DFT results

Q: What does DFT-r2SCAN give for Pt3Gd (Pm-3m, cubic)?
A: The reflectance (450 nm) is 66 %, the reflectance (550 nm) is 59 %, the reflectance (633 nm) is 47 % and the reflectance (650 nm) is 46 %.

Task: estimate the DFT-r2SCAN result for Ru6Zr2C (Fm-3m, cubic).
Answer: reflectance (450 nm) 53 %, reflectance (550 nm) 50 %, reflectance (633 nm) 48 % and reflectance (650 nm) 47 %